- HCOOH* → COOH* + H* on EtCp-precovered Mo(110) (2.3 EtCp/nm²), surface cell area 1.75 nm²: RPBE//rev-vdW-DF2 (remark: the barrier may be far too high, as the path may not begin at the reactant's lowest pose; the clean surface's cell may differ in width) energy of the transition state less that on the clean surface, both relative to the gas 0.64 eV
- H$_{2}$O* → OH* + H* on EtCp-precovered Ru(10-15) (1.8 EtCp/nm²), surface cell area 1.69 nm²: rev-vdW-DF2 (remark: this method missed its lab check on clean surfaces' barriers; the clean surface's cell may differ in width) energy of the transition state less that on the clean surface, both relative to the gas 0.23 eV
- reaction Rh(MeCp)(chd)* + H* → Rh(chd)* + MeCpH* on Rh(211) precovered with 11.2 H per nm², 1.78 nm² cell, MeCpH: 1-methylcyclopentadiene, chd: 1,3-cyclohexadiene: rev-vdW-DF2 (remark: this method missed its lab check on clean surfaces' barriers; the clean surface's value is doubtful; the barrier may be too low, as DFT didn't follow the whole path; only an estimate, as no saddle converged; the clean surface's cell may differ in width) energy of the transition state less that on the clean surface, both relative to the gas 0.94 eV
- the reaction Ir(CH2CHCH2)3* → Ir(CH2CHCH2)2(CH2CCH2)* + H* on Ir(111) precovered with 5.6 CO per nm², 1.61 nm² cell: RPBE//rev-vdW-DF2 (remark: the barrier may be too low, as DFT didn't follow the whole path; it binds differently on the clean surface) energy of the transition state less that on the clean surface, both relative to the gas 1.08 eV
- reaction Ni(iPr-dad)2* → Ni(iPr-dad)* + iPr-dad* on Ni/Si-terminated NiSi(111) precovered with 2.6 H per nm², 1.54 nm² cell, iPr-dad: 1,4-diisopropyl-1,4-diazabutadiene: r2SCAN+rVV10//rev-vdW-DF2 (remark: the same calculation in rev-vdW-DF2 missed its lab check on clean surfaces' barriers; the layer rearranges into a higher form than its reference, and a lower one may exist; the clean surface's value is doubtful; DFT didn't follow the whole path; the saddle is mainly another motion than the bond's breaking; it binds differently on the clean surface) energy of the transition state less that on the clean surface, both relative to the gas 1.21 eV